Simulation summary

| compound | functional | remark | upper limit of log10 k∞ (k∞ in s⁻¹) at 200 °C | upper limit of log10 k∞ (k∞ in s⁻¹) at 300 °C | upper limit of log10 k∞ (k∞ in s⁻¹) at 400 °C |
|---|---|---|---|---|---|
| gas-phase reaction MoF2Cl3 → MoF2Cl2 + Cl | a collision-limit estimate on ωB97M(2)//PBE0-D3(BJ) | not checked against measurements | -7.7 | -3.3 | -0.3 |